First-principles data

According to r2SCAN, ordered Mg0.375Zn0.625O (space group Amm2, #38) (remark: doubtful: it includes the strain energy of another functional's geometry) has a configurational energy (C2 ordering taken as zero) of 2.130 meV per atom.
At the HSE06+D3(BJ) level, Ga2Al2NP3 (space group Cm, #8) (remark: doubtful: it includes the strain energy of another functional's geometry) shows a configurational energy (C2 ordering taken as zero) of 0.318 meV per atom.
According to revPBE, ScInSi2O7 (space group C2/c, #15) (remark: doubtful: it includes the strain energy of another functional's geometry) has a configurational energy (C2 ordering taken as zero) of 2.273 meV per atom.
According to HSE06, ordered Ta0.5Nb0.5P (space group P1, #1) (remark: doubtful: it includes the strain energy of another functional's geometry) has a configurational energy (C2 ordering taken as zero) of -0.061 meV per atom.
According to PET-OMAD-S+D3(BJ) (machine-learned potential), TaNb3P4 (space group P1) (Cm order) has a configurational energy (C2 ordering taken as zero) of -0.118 meV per atom.
At the r2SCAN level, Nb3AsP2 (space group Fdd2, #43) shows a configurational energy (C2 ordering taken as zero) of 4.634 meV per atom.
At the r2SCAN+rVV10 level, Li2TaNbO6 (space group C2/m, #12) shows a configurational energy (C2 ordering taken as zero) of -0.550 meV per atom.